(0001) AgCdTe3Zn surface (No. 164) by r2SCAN+rVV10 => surface energy 0.2 J/m²
Mn3(PO4)2 (P21/c), (10-1) surface by r2SCAN => surface energy 0.6 J/m²